{"formula": "amorphous InGaZnO4", "case": "Ga atom (bonded to 5 O; to 4 O without the defect; 2.96 Å from the defect) at interstitial H (charge +1; as a hydroxyl; nearest metals Zn at 2.5 Å, In at 2.6 Å, Ga at 3.0 Å, In at 3.0 Å and In at 3.2 Å)", "xc": "DFT (r2SCAN)", "remark": "such values missed their lab check; a learned potential made the glass; includes a lasting rearrangement of the glass", "⁷¹Ga quadrupolar coupling constant C_Q [MHz]": 29.3, "quadrupole asymmetry parameter η": 0.17}